Calculated properties

## MgO, sodium dopant on a magnesium site next to the oxygen vacancy, charge +1, atom: Mg with 5 O at 1.96 to 2.07 Å, 2.3 Å from the defect
HSE06 ΔSCF on r²SCAN geometries results
remark: such values missed their lab check, which had only other elements; the frozen core may make Mg's shifts 10 to 20% too large
Mg 2p core-level binding energy shift from the defect-free crystal: 0.77 eV